DFT results

clean Si(111)-2×2 with adatoms, band of the rock of SiH3 bonded to Si (2 modes per cell) at the reacting site after the step Si2H6(g) → Si2H5* + H* (at an adatom and the nearest rest atom (bare Si and bare Si)), 1.5 nm² cell
functional: PBEsol
remark: not checked against measurements; the product may have lower forms; rough, from few k-points
infrared band strength per cell, summed over the two in-plane axes: 18 km/mol